Computed values

## Ta2O5 [Cm]
PBE results
shortest distance between tantalum and a neighbouring atom: 1.870 angstrom